Q: What does PBEsol+DMFT give for Ti3ZnO (Cmcm)?
A: The max. long-lived d moment (PM state) is 0.199 Bohr magnetons and the largest instantaneous d-shell magnetic moment is 1.653 Bohr magnetons.

Task: estimate the PBEsol+DMFT result for P substituting for C in V4AgGaC2 (P-6m2) (1 in 8).
Answer: max. long-lived d moment (PM state) 0.254 Bohr magnetons and largest instantaneous d-shell magnetic moment 1.835 Bohr magnetons